Computed values

1. Au<sub>2</sub>BaSiS<sub>3</sub>Se [P1], P1 order with 50% unlike pairs: PET-OMat-S (machine-learned potential) V/N 26.3 Å^3/atom